Computed values

## Co2Al5 [#194], iron on the cobalt site (Fe_Co) (6-fold site), 1 in 8
r2SCAN meta-GGA results
substitution energy: 1.19 eV